DFT results

r2SCAN+U predicts that Co2O3 [Pbca] (at 600 K) has a phonon thermal conductivity of 24 W/mK, a monoisotopic lattice thermal conductivity of 24 W/mK, a κL at 100 nm grain size of 15 W/mK, a thermal diffusivity due to phonons of 5.5 mm²/s, a CV/V of 4.39 MJ/(m³ K) and an anharmonic phonon linewidth as a percentage of phonon frequency (weighted by heat capacity) of 0.71. r2SCAN+rVV10 predicts that SrCaMgSbP [Cmc21] (at 600 K) has a κL along a of 2.2 W/mK, a phonon thermal conductivity along b of 1.2 W/mK and a c-axis phonon thermal conductivity kph of 1.3 W/mK.